Computed values

Q: What does hybrid DFT (HSE06) give for v_Al–Zr_Al in wurtzite aluminum nitride (charge -1, spin 1/2, about C1 symmetry, nucleus: Al with 4 N at 1.87 to 1.90 Å, 1.87 Å from the atom with the most spin) (remark: the isotropic part lacks core polarization)?
A: The ²⁷Al isotropic hyperfine coupling constant is -29.6 MHz and the axial part b of the aluminum-27 hyperfine interaction (A∥ = A_iso + 2b) is 1.09 MHz.